Calculated properties

crystal, case, theory, remark, result
bare TiN(100), "ordered monolayer of the thiol C12H26S (R-SH → RS* + ½ H2, R = dodecyl)", optB88-vdW on rev-vdW-DF2 geometries, this kind of calculation missed its lab check, "molecular areal density of lowest energy per molecule (candidates 3.2, 3.74 and 4.48) 4.48 molecules/nm²"
bare (-111)-oriented monoclinic ZrO2 surface, "ordered monolayer of the thiol C6H6S (R-SH → RS* + H*, R = phenyl, H* on a surface anion)", optB88-vdW on rev-vdW-DF2 geometries, "this kind of calculation missed its lab check; at one density or more, protons moved, so the layer isn't quite the equation's product", packing density with the lower energy per molecule (2.25 vs. 4.51) 2.25 molecules/nm²